{"compound": "YN", "space_group": "P6₃/mmc", "system": "neutral missing nitrogen atom (v_N), N-rich", "method": "r²SCAN", "defect formation energy [eV]": 3.80}
{"compound": "Ba₂HfTaO₆", "space_group": "Fm3̄m", "system": "neutral missing oxygen atom (v_O), O-rich", "method": "r²SCAN", "defect formation energy [eV]": 7.08}
{"compound": "ScIn2(BO3)3", "space_group": "C2/c", "system": "neutral O vacancy, O-rich", "method": "r²SCAN", "defect formation energy [eV]": 5.88}
{"compound": "Li10Co(AsO4)4", "space_group": "Pm", "system": "neutral O vacancy, O-rich", "method": "r²SCAN+U", "defect formation energy [eV]": 2.77}
{"compound": "Cu₂Ni₂VW₃O₁₆", "space_group": "P2", "system": "neutral missing oxygen atom (Va_O), O-rich", "method": "r²SCAN", "defect formation energy [eV]": 0.63}
{"compound": "Ni₅MnO₆", "space_group": "C2/m", "system": "neutral missing nickel atom (v_Ni), Ni-rich", "method": "r²SCAN+U", "defect formation energy [eV]": 1.43}
{"compound": "ZnGeP₂", "space_group": "P4̄m2", "system": "neutral missing zinc atom (v_Zn), Zn-rich", "method": "r²SCAN", "defect formation energy [eV]": 2.82}
{"compound": "ZnScZr2N2", "space_group": "P63/mmc", "system": "neutral N vacancy, N-rich", "method": "r²SCAN", "defect formation energy [eV]": 4.45}
{"compound": "Cu₃Pa₇O₁₉", "space_group": "P6₃/m", "system": "neutral missing oxygen atom (v_O), O-rich", "method": "r²SCAN", "defect formation energy [eV]": 4.93}
{"compound": "Li₂MgZrO₄", "space_group": "Imm2", "system": "neutral missing oxygen atom (v_O), O-rich", "method": "r²SCAN", "defect formation energy [eV]": 7.22}
{"compound": "Hf₃PdPtAuAl₂Sb", "space_group": "P3m1", "system": "neutral missing platinum atom (v_Pt), Pt-rich", "method": "r²SCAN", "defect formation energy [eV]": 4.72}
{"compound": "Cu₅Nb₄O₁₂", "space_group": "C2/m", "system": "neutral missing oxygen atom (v_O), O-rich", "method": "r²SCAN", "defect formation energy [eV]": 4.34}
{"compound": "Li₂Mg₃₀Zn₈O₃₉", "space_group": "Cmmm", "system": "neutral missing oxygen atom (v_O), O-rich", "method": "r²SCAN", "defect formation energy [eV]": 5.58}
{"compound": "CeTh₃O₈", "space_group": "Pm3̄m", "system": "neutral missing cerium atom (v_Ce), Ce-rich", "method": "r²SCAN", "defect formation energy [eV]": 16.45}
{"compound": "Ba₃Pt₄Au₁₁", "space_group": "P6̄2m", "system": "neutral missing platinum atom (v_Pt), Pt-rich", "method": "r²SCAN", "defect formation energy [eV]": 0.44}
{"compound": "Si₁₂C₁₁", "space_group": "C222", "system": "neutral missing silicon atom (v_Si), Si-rich", "method": "r²SCAN", "defect formation energy [eV]": 5.24}
{"compound": "YIrZn", "space_group": "Pnma", "system": "neutral missing zinc atom (v_Zn), Zn-rich", "method": "r²SCAN", "defect formation energy [eV]": 1.84}
{"compound": "Mo₂NiRu", "space_group": "Pmmn", "system": "neutral missing nickel atom (v_Ni), Ni-rich", "method": "r²SCAN", "defect formation energy [eV]": 2.59}
{"compound": "Er2Sn2O7", "space_group": "Fd-3m", "system": "neutral O vacancy, O-rich", "method": "r²SCAN", "defect formation energy [eV]": 4.02}
{"compound": "BaFeO₃", "space_group": "R3m", "system": "neutral missing oxygen atom (v_O), O-rich", "method": "r²SCAN+U", "defect formation energy [eV]": 0.91}
{"compound": "Cs₂AgNbTe₄", "space_group": "Fddd", "system": "neutral missing silver atom (v_Ag), Ag-rich", "method": "r²SCAN+rVV10", "defect formation energy [eV]": 1.38}
{"compound": "Hf₃W₂(PO₄)₆", "space_group": "R3", "system": "neutral missing tungsten atom (v_W), W-rich", "method": "r²SCAN+U", "defect formation energy [eV]": -0.72}
{"compound": "Ba₃(AsO₄)₂", "space_group": "R3̄m", "system": "neutral missing oxygen atom (v_O), O-rich", "method": "r²SCAN", "defect formation energy [eV]": 2.99}
{"compound": "Pr₂MgPdO₆", "space_group": "P2₁/c", "system": "neutral missing oxygen atom (v_O), O-rich", "method": "r²SCAN", "defect formation energy [eV]": 3.06}
{"compound": "Sr3Ca4Cd4Sb4Te5", "space_group": "R-3m", "system": "neutral Te vacancy, Te-rich", "method": "r²SCAN+rVV10", "defect formation energy [eV]": 4.63}
{"compound": "RbRu₂O₆", "space_group": "Fd3̄m", "system": "neutral missing oxygen atom (v_O), O-rich", "method": "r²SCAN", "defect formation energy [eV]": 0.24}
{"compound": "SrTaO₃", "space_group": "I4/mcm", "system": "neutral missing oxygen atom (v_O), O-rich", "method": "r²SCAN", "defect formation energy [eV]": 5.86}
{"compound": "PbBi₂Te₇", "space_group": "P3̄m1", "system": "neutral missing bismuth atom (v_Bi), Bi-rich", "method": "r²SCAN+rVV10", "defect formation energy [eV]": 2.15}
{"compound": "Al7Te10", "space_group": "R32", "system": "neutral Al vacancy, Al-rich", "method": "r²SCAN+rVV10", "defect formation energy [eV]": 2.14}
{"compound": "CaCdMn11Al7Si11O44(AsO4)", "space_group": "P1", "system": "neutral O vacancy, O-rich", "method": "r²SCAN+U", "defect formation energy [eV]": 2.54}
{"compound": "AlB₁₂C₆N₁₀", "space_group": "Amm2", "system": "neutral missing nitrogen atom (v_N), N-rich", "method": "r²SCAN", "defect formation energy [eV]": 7.08}
{"compound": "ZnSnP₂", "space_group": "P4̄m2", "system": "neutral missing zinc atom (v_Zn), Zn-rich", "method": "r²SCAN", "defect formation energy [eV]": 3.31}